| formula | space group | system | functional | remark | work function [eV] |
|---|---|---|---|---|---|
| Sc2Pd2Sn(100) | P4/mbm | film thickness 15.0 Å | PBEsol | - | 3.5 |
| LiYCu2P2(10-10) | P-3m1 | film thickness 6.8 Å | r²SCAN+rVV10 | - | 4.5 |
| MoSi2 | - | (101)-oriented film, ~12 Å thick, outermost Si replaced by As | PBEsol | - | 4.7 |
| Ca2MgIn6 | - | (10-10)-oriented film, thickness ≈ 11 Å, indices referred to the ordered cell, Al substituted for the outermost In | r2SCAN | - | 3.5 |
| In4GaTe3Se2 | R-3m | (11-20) surface, 8.4 Å film | SG4 | - | 4.3 |
| CaCoSb2 | P4/nmm | (101) surface, 7.8 Å film | HSE06 | - | 4.6 |
| ordered Ti2CS0.5Se0.5(11-20) | P-6m2 | film thickness 6.4 Å | r²SCAN+D3(BJ)-ATM | - | 4.0 |
| VRh2 | - | (100)-oriented film, ~10 Å thick, outermost Rh replaced by Pt | TM | - | 4.8 |
| MoIr8(100) | I4/mmm | film thickness 16.3 Å | r2SCAN | - | 4.8 |
| Au2Cu2SnBi(100) | I4mm | film thickness 4.2 Å | PBEsol | - | 4.0 |
| LaScSe2(11-20) | R-3m | film thickness 15.9 Å | r²SCAN+D3(BJ)+SOC | - | 2.6 |
| TiCo2Al | - | (100) film, about 9 Å thick (on the ordered crystal's own axes), with Mg for the outermost Al | PBEsol | doubtful: the cells may be in different spin or electronic states, so their differences needn't come from the stated change | 3.9 |
| ZrBi(001) | P213 | film thickness 11.5 Å | r2SCAN | - | 4.0 |
| AlSn4 | - | (001)-oriented film, ~13 Å thick, outermost Sn replaced by Pb | PBEsol | - | 3.9 |
| TaNb2Mo3(010) | Amm2 | film thickness 6.4 Å | WC | - | 3.4 |
| Ti2IrGe2(100) | P4/mnc | film thickness 6.4 Å | r²SCAN+SOC | - | 3.9 |
| Mg2NiGa3(010) | Cmcm | film thickness 8.5 Å | vdW-DF2 | - | 4.1 |
| Sc2MoGa5(100) | I4mm | film thickness 15.3 Å | HSE06 | - | 4.4 |
| HfPd2Au6 | - | (100)-oriented film, thickness ≈ 12 Å, indices referred to the ordered cell, Cu substituted for the outermost Au | r2SCAN | - | 4.5 |
| TiMo3 | - | (010)-oriented film, thickness ≈ 9 Å, indexed as {110} in the underlying cubic cell | rev-vdW-DF2 | - | 4.8 |
| La2NiS(001) | Cmcm | film thickness 8.2 Å | HISS | - | 2.6 |
| InSiS3 | - | neutral indium-site vacancy in a sheet, 30 atoms per supercell | HSE06 | doubtful | 5.7 |
| Ca4Se3(10-11) | R-3m | film thickness 10.6 Å | r2SCAN | - | 3.8 |
| VCo2Si3(11-20) | R3m | film thickness 7.5 Å | LDA | - | 4.9 |